| Crystal | System | Functional | Remark | Result |
|---|---|---|---|---|
| O_i point defect near the interface of a-HfO2 on a-InGaZn4O7 | 3.3 Å into the amorphous InGaZn4O7 from interface 1, bonded to 1 O + 2 Zn at charge 0, bonded to 1 Hf + 3 Zn at charge -2 | hybrid DFT (HSE06) | one site in one model; a metastable level; includes a wider rearrangement of the stack; the defect moves or rebonds away from this site; not converged with the cell's size; its depth differs with its charge; this method missed its lab check; includes rebonding | E − EV of amorphous InGaZn4O7 for the vertical -1 → -2 transition 2.64 eV; Franck-Condon shift in the final state of the -1 → -2 charge transition 1.45 eV; ΔQ = (Σ mi ΔR_i²)^½ between charge states -1 and -2 8.2 amu^½ Å |
| an O vacancy near the interface of amorphous Al2O3 on amorphous InGaZn4O7 | 0.1 Å into the amorphous Al2O3 from interface 1, at a site bonded to 2 Al + 2 Zn | hybrid DFT (HSE06) | one site in one model; a metastable level; not converged with the cell's size; this method missed its lab check; includes rebonding | E − EV of amorphous InGaZn4O7 for the vertical 0 → +1 transition 1.06 eV; Franck-Condon shift in the final state of the 0 → +1 charge transition 1.18 eV; ΔQ = (Σ mi ΔR_i²)^½ between charge states +1 and 0 13.0 amu^½ Å |